Simulation summary

r2SCAN gives ordered Mg0.2Zn0.8O in P3m1 a density of 5.14 g/cm³, an energy above competing phases of 22 meV/atom and a cohesive energy of 4.06 eV/atom.
r2SCAN+rVV10 gives Ag8Hg3PdSn4Se16 in Cm a density of 6.31 g/cm³, an energy above competing phases of 57 meV/atom and a cohesive energy of 3.02 eV/atom.
r2SCAN gives Sr2PoO in P4/nmm a density of 5.88 g/cm³, an energy above competing phases of -5 meV/atom and a cohesive energy of 4.53 eV/atom.
r2SCAN predicts that Ag2AlBS4 in I-4 has a density of 4.26 g/cm³, an energy above competing phases of 29 meV/atom and a cohesive energy of 4.02 eV/atom.
r2SCAN gives SrGeSe2 in Pmc21 a density of 5.01 g/cm³, an energy above competing phases of 50 meV/atom and a cohesive energy of 3.96 eV/atom.
r2SCAN gives Ba4Ga3Si in Pmm2 a density of 4.69 g/cm³, an energy above competing phases of 35 meV/atom, a cohesive energy of 3.14 eV/atom and a states at Fermi level of 0.40 per eV per atom.
PBEsol predicts that Ba2ZnTeO6 in Fm-3m has a density of 7.02 g/cm³ and an energy above competing phases of -37 meV/atom.
r2SCAN predicts that RhIr3 in P-6m2 has a density of 19.96 g/cm³, an energy above competing phases of 85 meV/atom, a cohesive energy of 6.64 eV/atom and a states at Fermi level of 1.24 per eV per atom.
r2SCAN gives B2 ScCo a density of 5.58 g/cm³, an energy above competing phases of -77 meV/atom, a cohesive energy of 4.67 eV/atom and a states at Fermi level of 0.28 per eV per atom.
PBEsol predicts that Rb3CaNb4(PO4)8 in P1 has a density of 3.12 g/cm³, an energy above competing phases of 13 meV/atom and a states at Fermi level of 0.22 per eV per atom.
r2SCAN predicts that ν-dysprosium borate has a density of 6.64 g/cm³ and an energy above competing phases of 17 meV/atom. When DyBO3 (P-1) is measured, the density is 7.113 g/cm³ (χ-DyBO3 (triclinic), polymorph made under high pressure).
r2SCAN+U gives Sr16RuV7O32 in C2/m a density of 5.29 g/cm³ and an energy above competing phases of 41 meV/atom.
r2SCAN predicts that Ca11(CN2)2N6 in P42/mnm has a density of 2.68 g/cm³, an energy above competing phases of 3 meV/atom and a cohesive energy of 4.74 eV/atom.
r2SCAN gives Nb7Ga24Bi in P4/mmm a density of 8.04 g/cm³, an energy above competing phases of 133 meV/atom, a cohesive energy of 3.78 eV/atom and a states at Fermi level of 0.25 per eV per atom.
r2SCAN+rVV10 predicts that Nb5S8 in P312 has a density of 4.98 g/cm³, an energy above competing phases of 12 meV/atom, a cohesive energy of 5.83 eV/atom and a states at Fermi level of 0.28 per eV per atom.
r2SCAN gives Ca2CdN2 in I4/mmm a density of 4.28 g/cm³, an energy above competing phases of 4 meV/atom and a cohesive energy of 3.65 eV/atom.